Calculated properties

When a substitutional In impurity at the Hf site in o-HfO2 in Pca2_1, No. 29 (charge +1, spin 1, about C1 symmetry, nucleus: O with 3 Hf at 2.06 to 2.15 Å, 2.73 Å from the atom with the most spin) is calculated with DD-PBE0 on HSE06 geometries (remark: a lower, rearranged state exists; the electron may be partly the host's own), the a_iso(¹⁷O) is -2.94 MHz, the anisotropic part b of the ¹⁷O hyperfine interaction (A∥ = a_iso + 2b) is -4.14 MHz, the electric quadrupole interaction constant eQV_zz/h of O-17 is 1.01 MHz and the Voronoi atomic spin population ρ is 0.046 electrons. We ran DFT-HSE06 on Si on Hf's site next to Si on Hf's site in HfSiO4 in I41/amd (charge +2, spin 1, about C1 symmetry, nucleus: O with 1 Si at 1.63 Å and 2 Hf at 2.12 to 2.33 Å, 4.45 Å from the atom with the most spin) and found that its a_iso(¹⁷O) is -5.67 MHz, its anisotropic part b of the ¹⁷O hyperfine interaction (A∥ = a_iso + 2b) is -5.18 MHz, its electric quadrupole interaction constant eQV_zz/h of O-17 is -2.59 MHz, its asymmetry of the EFG tensor is 0.80, its Voronoi atomic spin population ρ is 0.057 electrons and its local s-channel spin population (PAW-sphere projection) is 0.002 electrons. When the complex formed by a substitutional F impurity at the O site and a substitutional Hf impurity at the Al site in θ-Al2O3 in C2/m, No. 12 (charge -1, spin 1/2, on the O site with 3 Al at a mean 1.83 Å and the Al site with 6 O at a mean 1.93 Å, about C1 symmetry, nucleus: O with 3 Al at 1.79 to 2.03 Å and 1 Hf at 2.19 Å, 2.19 Å from the atom with the most spin) is calculated with r²SCAN on HSE06 geometries (remark: in a test radical the isotropic part was over 25% off the all-electron value), the a_iso(¹⁷O) is -24.5 MHz and the anisotropic part b of the ¹⁷O hyperfine interaction (A∥ = a_iso + 2b) is -6.64 MHz. We ran PBEsol on HSE06 geometries on the complex formed by a substitutional Ga impurity at the Si site and a substitutional P impurity at the Si site in alpha-quartz O2Si (charge +1, spin 1/2, about C1 symmetry, nucleus: O with 1 Si at 1.69 Å and 1 Ga at 1.92 Å, with the most spin) (remark: HSE06, which gave the structure, may spread the hole too far) and found that its a_iso(¹⁷O) is -18.4 MHz, its anisotropic part b of the ¹⁷O hyperfine interaction (A∥ = a_iso + 2b) is -74.4 MHz, its electric quadrupole interaction constant eQV_zz/h of O-17 is -6.07 MHz and its Voronoi atomic spin population ρ is 0.502 electrons. We ran PBEsol on HSE06 geometries on S on O's site in MgO in Fm-3m (charge +1, spin 1/2, about D2h symmetry, nucleus: O with 6 Mg at 2.10 to 2.14 Å, 3.0 Å from the atom with the most spin, mean of 8 alike) and found that its a_iso(¹⁷O) is -1.01 MHz, its anisotropic part b of the ¹⁷O hyperfine interaction (A∥ = a_iso + 2b) is -4.27 MHz, its electric quadrupole interaction constant eQV_zz/h of O-17 is -0.52 MHz and its Voronoi atomic spin population ρ is 0.026 electrons. We ran r²SCAN on HSE06 geometries on an oxygen divacancy in O4SiZr in I4_1/amd, No. 141 (charge -1, spin 1/2, about C2 symmetry, nucleus: O with 1 Si at 1.63 Å and 2 Zr at 2.14 to 2.27 Å, 4.03 Å from the atom with the most spin, mean of 2 alike) (remark: this charge is never the stable one; in a test radical the isotropic part was over 25% off the all-electron value) and found that its a_iso(¹⁷O) is -3.31 MHz and its anisotropic part b of the ¹⁷O hyperfine interaction (A∥ = a_iso + 2b) is -0.43 MHz. When the complex formed by a substitutional La impurity at the Zr site and a substitutional Ta impurity at the Zr site in monoclinic O2Zr (charge -1, spin 1/2, about C1 symmetry, nucleus: O with 1 Ta at 2.04 Å and 2 Zr at 2.10 to 2.15 Å, 2.04 Å from the atom with the most spin) is calculated with PBEsol on HSE06 geometries, the a_iso(¹⁷O) is 3.33 MHz, the anisotropic part b of the ¹⁷O hyperfine interaction (A∥ = a_iso + 2b) is -2.17 MHz, the electric quadrupole interaction constant eQV_zz/h of O-17 is -1.62 MHz and the Voronoi atomic spin population ρ is 0.028 electrons. When a substitutional Sc impurity at the Hf site in HfO4Zr in Pc, No. 7 (polar orthorhombic phase, Hf and Zr in alternate (001) planes, charge 0, spin 1/2, about C1 symmetry, nucleus: O with 1 Hf at 2.02 Å, 1 Zr at 2.12 Å and 1 Sc at 2.16 Å, 2.69 Å from the atom with the most spin) is calculated with PBEsol on HSE06 geometries (remark: a lower, rearranged state exists), the a_iso(¹⁷O) is -5.06 MHz, the anisotropic part b of the ¹⁷O hyperfine interaction (A∥ = a_iso + 2b) is -14.1 MHz and the Voronoi atomic spin population ρ is 0.091 electrons. We ran DFT-HSE06 on a substitutional Sn impurity at the Y site in cubic O3Y2 in Ia-3, No. 206 (charge -2, spin 1/2, on the Y site with 6 O at a mean 2.28 Å, about C3 symmetry, nucleus: O with 3 Y at 2.16 to 2.26 Å, 2.84 Å from the atom with the most spin, mean of 3 alike) (remark: this charge is never the stable one) and found that its a_iso(¹⁷O) is -25.2 MHz, its anisotropic part b of the ¹⁷O hyperfine interaction (A∥ = a_iso + 2b) is -4.11 MHz, its electric quadrupole interaction constant eQV_zz/h of O-17 is -1.48 MHz, its asymmetry of the EFG tensor is 0.11, its Voronoi atomic spin population ρ is 0.041 electrons and its local s-channel spin population (PAW-sphere projection) is 0.003 electrons. We ran DFT-HSE06 on the complex formed by a substitutional Zn impurity at the Ga site and a vacancy on the O sublattice in monoclinic Ga2O3 (charge 0, spin 1/2, on the O site with 3 Ga at a mean 1.91 Å and the Ga site with 6 O at a mean 2.00 Å, about C1 symmetry, nucleus: O with 3 Ga at 1.84 to 1.95 Å, 1.85 Å from the atom with the most spin) (remark: this charge is never the stable one) and found that its a_iso(¹⁷O) is -51.5 MHz, its anisotropic part b of the ¹⁷O hyperfine interaction (A∥ = a_iso + 2b) is -10.4 MHz, its electric quadrupole interaction constant eQV_zz/h of O-17 is 6.71 MHz, its asymmetry of the EFG tensor is 0.13, its Voronoi atomic spin population ρ is 0.064 electrons and its local s-channel spin population (PAW-sphere projection) is 0.006 electrons. We ran r²SCAN on HSE06 geometries on Al on Ge's site next to interstitial H in alpha-quartz GeO2 in P3121 (charge +1, spin 1/2, about C1 symmetry, nucleus: O with 1 Al at 1.70 Å and 1 Ge at 1.73 Å, 2.7 Å from the atom with the most spin) (remark: HSE06, which gave the structure, may spread the hole too far; in a test radical the isotropic part was over 25% off the all-electron value) and found that its a_iso(¹⁷O) is -22.7 MHz and its anisotropic part b of the ¹⁷O hyperfine interaction (A∥ = a_iso + 2b) is -27.3 MHz. When the complex formed by a substitutional Ag impurity at the Zn site and a substitutional Li impurity at the Zn site in zincite (OZn) (charge -1, spin 1/2, about Cs symmetry, nucleus: O with 1 Li at 1.92 Å and 3 Zn at 1.93 Å, 4.6 Å from the atom with the most spin) is calculated with r²SCAN on HSE06 geometries (remark: in a test radical the isotropic part was over 25% off the all-electron value), the a_iso(¹⁷O) is -2.32 MHz and the anisotropic part b of the ¹⁷O hyperfine interaction (A∥ = a_iso + 2b) is -2.10 MHz.